- NiScGe (Pnma, No. 62): r²SCAN+rVV10 density 6.40 g/cm³, energy above competing phases -64 meV/atom, cohesive energy 5.26 eV/atom, states at Fermi level 0.43 per eV per atom